When Ti2AlC (P63/mmc) (MAX-phase structure, in tension along [2-1-10], other stresses relaxed) is calculated with r2SCAN, the interatomic distance for the most elongated Al–Al neighbor pair under 0% tensile strain is 3.055 Å, the interatomic distance for the most elongated Al–Al neighbor pair under 1% tensile strain is 3.085 Å, the interatomic distance for the most elongated Al–Al neighbor pair under 2.5% tensile strain is 3.131 Å, the interatomic distance for the most elongated Al–Al neighbor pair under 5% tensile strain is 3.207 Å, the interatomic distance for the most elongated Al–Al neighbor pair under 7.5% tensile strain is 3.284 Å and the interatomic distance for the most elongated Al–Al neighbor pair under 10% tensile strain is 3.360 Å.
We ran r2SCAN on Al<sub>2</sub>Pt (Fm-3m, No. 225) (fluorite-type structure, at 8 GPa hydrostatic pressure, shear on (001) along [110] with other stresses relaxed, stress and strain relative to the pressurized state) (remark: past the first instability in r2SCAN) and found that its separation of the neighboring aluminum atoms pulled apart most when sheared to 30.5% strain is 3.539 Å, its separation of the neighboring aluminum atoms pulled apart most when sheared to 31.5% strain is 3.569 Å and its separation of the neighboring aluminum atoms pulled apart most when sheared to 32.4% strain is 3.615 Å.